DFT results

At the r²SCAN level, MnP-type NiSi with C substituted on Si sites at the (011) twin boundary (optimal segregation site, A = 0.66 nm² per solute atom) shows a shortest C-Ni distance from the solute of 1.94 Å, a Bader charge of the C solute of -0.74 e and a Voronoi volume of the C solute of 10.1 Å³.